Calculated properties

At the r2SCAN with HSE06 band edges level, a Li-on-Ca substitution in Ca$_4$NiO$_6$ (space group R$\bar{3}$c) (Wyckoff site 6a, x = 0, y = 0, z = 0.25) shows a zero-phonon line for electron capture in charge state 0 of 2.27 eV, a lattice reorganization energy λ (e⁻ capture, initial q = 0) of 0.64 eV, an average vibrational quantum for electron capture by a centre of charge 0 of 52 meV, a lower bound on the Huang–Rhys factor S for electron capture in charge state 0 of 12.2, a classical barrier height E$_b$ for radiationless electron capture at defect charge 0 of 1.04 eV and a free-to-bound emission peak (radiative electron capture, initial q = 0) of 1.63 eV.
At the r2SCAN with HSE06 band edges level, H at an interstitial site in SrCuScSe$_2$S (space group Cmcm) shows an E$_{ZPL}$ (hole capture, initial charge -1) of 1.01 eV, a Franck–Condon relaxation energy on hole trapping by the -1 charge state of 0.53 eV, an average phonon energy ⟨ħω⟩ for hole trapping at a defect of charge -1 of 58 meV, a lower limit of the Huang-Rhys parameter for hole capture at q = -1 of 9.1, a classical NMP hole-capture barrier (initial charge state -1) of 0.11 eV and a PL band maximum ħω_max for radiative capture of a VBM hole in charge state -1 of 0.48 eV.